Computed values

transition state of the gas-phase ligand exchange Ir(Me-amd)(CO)2 + SiH3N(CH3)2 → Ir(N(CH3)2)(CO)2 + SiH3N(C(CH3)(NCH3))(CH3), singlet path, step 1 of 2; Me-amd: N,N'-dimethylacetamidinate by ωB97X-D3(BJ) → Ir-N distance (bond that the reaction breaks) 2.10 Å, Ir-N Mayer bond order (bond that the reaction breaks) 0.66, Si-N distance (bond that the reaction breaks) 1.78 Å, Si-N Mayer bond order (bond that the reaction breaks) 0.91, Ir-N distance (bond that the reaction forms) 2.35 Å, Ir-N Mayer bond order (bond that the reaction forms) 0.20